Calculated properties

the gas-phase silylation Ir(Me-amd)(CO)2 + Si2H6 → Ir(SiH3)(CO)2 + SiH3N(C(CH3)(NCH3))(CH3) (Me-amd: N,N'-dimethylacetamidinate) was studied in ωB97X-D3(BJ), where its new Ir–Si bond length in the first product equals 2.30 Å, its Mayer bond order (MBO) of the newly formed Ir–Si bond in the first product equals 1.12, its charge on Ir in the first product from Hirshfeld population analysis equals -0.03 e, its Si-N distance (new bond, second product) equals 1.76 Å, its Mayer bond order of the new Si-N bond in the second product equals 1.14 and its Hirshfeld charge on Si in the second product equals 0.32 e.